First-principles data

trigonal MoSi3C4 (space group P3m1) by PBEsol -> energy of formation 0.0 eV per atom
tetragonal RuCuAl2 (space group P4/mmm) by MACE-MPA-0 (machine-learned potential) -> energy of formation -0.5 eV per atom